## K2V8O21 (space group C2/m)
r2SCAN results
electron band mass: 1.70 m_e

## triclinic C14H13F2N3O2S (space group P-1, #2)
r2SCAN+rVV10 results
electron band mass: 3.20 m_e

## monoclinic Sr2(SO3)(SO4) (space group Cm, #8)
r2SCAN results
electron band mass: 1.70 m_e

## orthorhombic Ba4TbSbO8 (space group Cmmm, #65)
r2SCAN results
electron band mass: 0.57 m_e

## Li4Sn3O8 (space group R-3m)
r2SCAN results
electron band mass: 0.39 m_e

## monoclinic Tb3Si2O6Cl5 (space group C2/m, #12)
r2SCAN results
electron band mass: 1.70 m_e

## monoclinic Na3Ca2ReO6 (space group C2/m, #12)
r2SCAN results
electron band mass: 22.00 m_e

## MgHgTe2 (space group C2/c)
r2SCAN+rVV10 results
electron band mass: 0.45 m_e

## monoclinic SrGaIrO5 (space group C2/c, #15)
r2SCAN results
electron band mass: 4.90 m_e

## rhombohedral Cs4Ac3BiS8 (space group R-3m, #166)
r2SCAN+rVV10 results
electron band mass: 0.61 m_e

## monoclinic Ba3RuO6 (space group P2_1/c, #14)
r2SCAN results
electron band mass: 5.90 m_e

## monoclinic Rb3CuHg2F9 (space group C2/m, #12)
r2SCAN results
electron band mass: 1.50 m_e